Calculated properties

Calculations on orthorhombic Sc₄MnAl₃ (Pmmm, no. 47) with r²SCAN yield a volume per atom of 19.3 Å³/atom.
Calculations on HfFeAl2 (P21/m) with r²SCAN yield a volume per atom of 15.8 Å³/atom.
With r²SCAN, we obtain for CeRu2Ge2 (I4/mmm) a volume per atom of 18.2 Å³/atom.
Calculations on tetragonal Cs₂UI₅Cl (I4mm, no. 107) with r2SCAN+U yield a volume per atom of 47.2 Å³/atom.